Compound & Symmetry & Functional & Saturation magnetisation μ_0M_s [T] & Spin polarization at E$_F$ [%] \\
\hline
ordered Hf$_{0.5}$Ti$_{0.5}$Mn & P4/mmm & r2SCAN & 0.67 & -45 \\